First-principles data

Task: estimate the r2SCAN result for interstitial hydrogen in low-density amorphous InGaZnO4 (5.53 g/cm³) (In-bound H in charge state -1, bond length 1.72 Å, min. H···O separation 2.66 Å) (remark: a learned potential made the glass; this method's wavenumbers just missed their lab check).
Answer: wavenumber of the stiffest harmonic H mode 1731 cm⁻¹ and net Bader charge of H -0.32 e